[r2SCAN-D4/SMD//B3LYP-D4 with no outer waters] aqueous conversion of [Y(C3H3O4)(H2O)7]²⁺ (square antiprismatic, singlet, ligand bound by 1 carboxyl O, protonated at carboxyl O) to [Y(C3H3O4)(H2O)8]²⁺ (tricapped trigonal prismatic, singlet, ligand bound by 1 carboxyl O, protonated at carboxyl O), balanced by liquid water; ligand, in any protonation state: malonate (remark: not checked against measurements): standard Gibbs energy change at 25 °C = 18.6 kJ/mol
[ωB97M-V/SMD//B3LYP-D4 with 12 explicit outer waters and a learned potential's vibrations] aqueous conversion of [Cu(C4H5NO4)(H2O)2] (square pyramidal, doublet, ligand bound by 1 amine N and 2 carboxyl O) to [Cu(C4H5NO4)(H2O)3] (square pyramidal, doublet, ligand bound by 1 amine N and 1 carboxyl O), balanced by liquid water; ligand, in any protonation state: L-aspartate (remark: not checked against measurements; unsure by about 10 kJ/mol): standard Gibbs energy change at 25 °C = 7.0 kJ/mol
[PBE0-D3(BJ)/SMD//B3LYP-D4 with no outer waters] aqueous conversion of [Sc(C6H5O7)(OH)(H2O)3]⁻ (distorted capped trigonal prismatic, singlet, ligand bound by 1 alcohol OH and 2 carboxyl O, protonated at coordinated alcohol O) to [Sc(C6H5O7)(OH)(H2O)2]⁻ (octahedral, singlet, ligand bound by 1 alcohol OH and 2 carboxyl O, protonated at coordinated alcohol O), balanced by liquid water; ligand, in any protonation state: citrate (remark: not checked against measurements): standard Gibbs energy change at 25 °C = -18.1 kJ/mol
[PBE0-D3(BJ)/SMD//B3LYP-D4 with no outer waters] aqueous conversion of [V(C2H5NO2)(OH)(H2O)4]²⁺ (octahedral, triplet, ligand bound by 1 carboxyl O, protonated at amine N) to [V(C2H5NO2)(OH)(H2O)3]²⁺ (octahedral, triplet, ligand bound by 2 carboxyl O, protonated at amine N), balanced by liquid water; ligand, in any protonation state: glycinate (remark: not checked against measurements): standard Gibbs energy change at 25 °C = 15.5 kJ/mol
[r2SCAN-D4/SMD//B3LYP-D4 with no outer waters] aqueous conversion of [VO(C6H5O2)2(H2O)2]⁺ (distorted octahedral, singlet, ligand bound by 2 phenolic O and 1 phenolic OH, protonated at coordinated phenolic O and phenolic O) to [VO(C6H5O2)2(H2O)3]⁺ (octahedral, singlet, ligand bound by 2 phenolic O, protonated at phenolic O ×2), balanced by liquid water; ligand, in any protonation state: catecholate (remark: not checked against measurements): standard Gibbs energy change at 25 °C = 28.5 kJ/mol
[PBE0-D3(BJ)/SMD//B3LYP-D4 with no outer waters] aqueous conversion of [Ce(C2F3O2)(H2O)8]²⁺ (tricapped trigonal prismatic, doublet, ligand bound by 1 carboxyl O) to [Ce(C2F3O2)(H2O)6]²⁺ (square antiprismatic, doublet, ligand bound by 2 carboxyl O), balanced by liquid water; ligand, in any protonation state: trifluoroacetate (remark: not checked against measurements): standard Gibbs energy change at 25 °C = 2.0 kJ/mol
[PBE0-D3(BJ)/SMD//B3LYP-D4 with no outer waters] aqueous conversion of [Y(H3SiO4)2(H2O)6]⁺ (dodecahedral, singlet, ligand bound by 2 O, protonated at O ×6) to [Y(H3SiO4)2(H2O)5]⁺ (pentagonal bipyramidal, singlet, ligand bound by 2 O, protonated at O ×6), balanced by liquid water; ligand, in any protonation state: silicate (remark: not checked against measurements): standard Gibbs energy change at 25 °C = -4.0 kJ/mol
[LC-ωPBE-D3(BJ)/SMD//B3LYP-D4 with no outer waters] the aqueous conversion of [WO2(C7H4O3)(OH)2]²⁻ (distorted octahedral, singlet, ligand bound by 1 carboxyl O and 1 phenolic O) to [WO2(C7H5O3)(OH)3]²⁻ (octahedral, singlet, ligand bound by 1 carboxyl O, protonated at phenolic O), balanced by liquid water; ligand, in any protonation state: salicylate (remark: not checked against measurements): standard Gibbs energy change at 25 °C = 30.1 kJ/mol
[r2SCAN-D4/SMD//B3LYP-D4 with no outer waters] aqueous conversion of [Sn(CH2N5)(CH3N5)(OH)] (distorted trigonal pyramidal, singlet, ligand bound by 2 ring N, protonated at ring N) to [Sn(CH2N5)2(H2O)2] (seesaw, singlet, ligand bound by 2 ring N), balanced by liquid water; ligand, in any protonation state: 5-aminotetrazolate (remark: not checked against measurements): standard Gibbs energy change at 25 °C = 15.9 kJ/mol
[PBE0-D3(BJ)/SMD//B3LYP-D4 with no outer waters] aqueous conversion of [As(C4H2O6)(OH)3]²⁻ (octahedral, singlet, ligand bound by 2 alcohol O and 1 carboxyl O) to [As(C4H3O6)(OH)4]²⁻ (octahedral, singlet, ligand bound by 1 alcohol O and 1 carboxyl O, protonated at alcohol O), balanced by liquid water; ligand, in any protonation state: L-tartrate (remark: not checked against measurements): standard Gibbs energy change at 25 °C = 2.3 kJ/mol
[LC-ωPBE-D3(BJ)/SMD//B3LYP-D4 with no outer waters] aqueous conversion of [Y(C6H4O2)2(H2O)4]⁻ (square antiprismatic, singlet, ligand bound by 4 phenolic O) to [Y(C6H4O2)2(H2O)3]⁻ (pentagonal bipyramidal, singlet, ligand bound by 4 phenolic O), balanced by liquid water; ligand, in any protonation state: catecholate (remark: not checked against measurements): standard Gibbs energy change at 25 °C = -14.4 kJ/mol
[ωB97M-V/SMD//B3LYP-D4 with 12 explicit outer waters and a learned potential's vibrations] aqueous conversion of [Co(C3H4N2)2(OH)(H2O)3]⁺ (octahedral, quartet, ligand bound by 2 ring N, protonated at ring N ×2) to [Co(C3H3N2)(C3H4N2)(H2O)4]⁺ (octahedral, quartet, ligand bound by 2 ring N, protonated at ring N), balanced by liquid water; ligand, in any protonation state: pyrazole (remark: not checked against measurements; unsure by about 10 kJ/mol): standard Gibbs energy change at 25 °C = 4.0 kJ/mol
[PBE0-D3(BJ)/SMD//B3LYP-D4 with no outer waters] aqueous conversion of [TaO(C6H8N3O2)(OH)2] (distorted octahedral, singlet, ligand bound by 1 amine N, 1 carboxyl O and 1 ring N, protonated at ring N) to [TaO(C6H8N3O2)(OH)2(H2O)] (octahedral, singlet, ligand bound by 1 amine N and 1 carboxyl O, protonated at ring N), balanced by liquid water; ligand, in any protonation state: L-histidinate (remark: not checked against measurements): standard Gibbs energy change at 25 °C = 17.5 kJ/mol
[r2SCAN-D4/SMD//B3LYP-D4 with no outer waters] aqueous conversion of [Sn(C2H3O2)2(OH)2(H2O)2] (octahedral, singlet, ligand bound by 2 carboxyl O) to [Sn(C2H3O2)2(OH)2] (octahedral, singlet, ligand bound by 4 carboxyl O), balanced by liquid water; ligand, in any protonation state: acetate (remark: not checked against measurements): standard Gibbs energy change at 25 °C = -1.2 kJ/mol
[ωB97M-V/SMD//B3LYP-D4 with 12 explicit outer waters and a learned potential's vibrations] aqueous conversion of [Bi(C2H4NO2)(OH)(H2O)4]⁺ (capped trigonal prismatic, singlet, ligand bound by 1 amine N and 1 carboxyl O) to [Bi(C2H4NO2)(OH)(H2O)3]⁺ (pentagonal pyramidal, singlet, ligand bound by 1 amine N and 1 carboxyl O), balanced by liquid water; ligand, in any protonation state: glycinate (remark: not checked against measurements; unsure by about 10 kJ/mol): standard Gibbs energy change at 25 °C = 6.0 kJ/mol